In the lab, SnTe (Fm-3m) shows a band gap of 0.3 eV (0 K). rock-salt SnTe [Fm-3m] was studied in r2SCAN0, where its theoretical least direct gap equals 0.80 eV.